Calculated properties

At the r2SCAN+rVV10 on rescaled r2SCAN geometries level, Cl bound to the N vacancy in Al1 N1 Ti2 (P6<sub>3</sub>/mmc, No. 194) (remark: not checked against measurements) shows a log10 of the vacancy-to-host-atom ratio at which half of the chlorine is trapped at 100 °C of -34.1, a log10 of the vacancy-to-host-atom ratio at which half of the chlorine is trapped at 400 °C of -19.0 and a log10 of the vacancy-to-host-atom ratio at which half of the chlorine is trapped at 800 °C of -12.0.

At the RPBE on rescaled r2SCAN geometries level, Cl bound to the Nb vacancy in N1 Nb1 (P-6m2, No. 187) (remark: not checked against measurements; the small cell strains the interstitial, raising its energy) shows a log10 of the vacancy-to-host-atom ratio at which half of the chlorine is trapped at 100 °C of -61.9, a log10 of the vacancy-to-host-atom ratio at which half of the chlorine is trapped at 400 °C of -34.5 and a log10 of the vacancy-to-host-atom ratio at which half of the chlorine is trapped at 800 °C of -21.8.

According to RPBE on rescaled r2SCAN geometries, Cl trapped at a vacancy of B in NbB2 (P6/mmm) (remark: not checked against measurements; the real crystal is probably full of vacancies, unlike this ideal one; the small cell strains the interstitial, raising its energy) has a log10 of the vacancy-to-host-atom ratio at which half of the chlorine is trapped at 100 °C of -44.8, a log10 of the vacancy-to-host-atom ratio at which half of the chlorine is trapped at 400 °C of -25.2 and a log10 of the vacancy-to-host-atom ratio at which half of the chlorine is trapped at 800 °C of -16.2.

At the PBEsol on rescaled r2SCAN geometries level, Cl bound to the Ta vacancy in B2 Ta1 (P6/mmm, No. 191) (remark: not checked against measurements; the real crystal is probably full of vacancies, unlike this ideal one; the small cell strains the interstitial, raising its energy) shows a log10 of the vacancy-to-host-atom ratio at which half of the chlorine is trapped at 100 °C of -67.9, a log10 of the vacancy-to-host-atom ratio at which half of the chlorine is trapped at 400 °C of -38.2 and a log10 of the vacancy-to-host-atom ratio at which half of the chlorine is trapped at 800 °C of -24.4.

According to r2SCAN+rVV10 on rescaled r2SCAN geometries, Cl trapped at a vacancy in Ag (Fm-3m) (remark: not checked against measurements) has a log10 of the vacancy-to-host-atom ratio at which half of the chlorine is trapped at 100 °C of -43.2, a log10 of the vacancy-to-host-atom ratio at which half of the chlorine is trapped at 400 °C of -24.3 and a log10 of the vacancy-to-host-atom ratio at which half of the chlorine is trapped at 800 °C of -15.6.

According to RPBE on rescaled r2SCAN geometries, Cl bound to the Nb vacancy in N1 Nb2 (P-31m, No. 162) (remark: not checked against measurements; the lowest interstitial has a host atom off its site, which may take a high barrier to reach; in the undisturbed crystal it would dissolve less, bind to vacancies more strongly and perhaps move faster) has a log10 of the vacancy-to-host-atom ratio at which half of the chlorine is trapped at 100 °C of -49.3, a log10 of the vacancy-to-host-atom ratio at which half of the chlorine is trapped at 400 °C of -27.5 and a log10 of the vacancy-to-host-atom ratio at which half of the chlorine is trapped at 800 °C of -17.4.